DFT results

compound	symmetry	theory	remark	net spin moment [μB/atom]
cubic Sc6Pd7Al16	Fm-3m	r²SCAN+rVV10	the magnetic order is undecided	0.1